1. 4H-CSi [P6₃mc], Au-for-Si substitution (Au_Si), 4H polytype, hexagonal (h) Si site, charge -1, 2 unpaired electrons: PBEsol (partly with r2SCAN force constants) + T-matrix (remark: not checked against measurements; the defect's scattering is probably a little low; a weak resonance can come from the cell's size; leaves out scattering by the defect's spin or reorientation; from a small supercell, whose images affect the defect strongly; rough, as its distortion may be an artifact of one k-point; the force constants are rough; sensitive to a small gap between the defect's levels) frequency of resonant phonon scattering 2.3 THz
2. BN [F-43m], Ga on B's site, neutral: PBEsol (partly with r2SCAN force constants) + T-matrix (remark: not checked against measurements) frequency of resonant phonon scattering 7.1 THz